{"formula": "Co (cobalt)", "sg": "No. 194", "case": "(0001) cleavage with Ta replacing Co atoms at the fracture plane, 4.78 Ta per nm² or 1 per 4 primitive cells of the plane, neutral cell, cut between atomic planes 1.98 Å apart", "xc": "GGA-PBEsol", "remark": "not checked against measurements", "change in the rigid work of separation per Ta atom (from the pure crystal's) [eV]": 0.09, "peak traction (in rigid separation) [GPa]": 35.8, "relative change in the peak traction (from the pure crystal's) [%]": -1.3}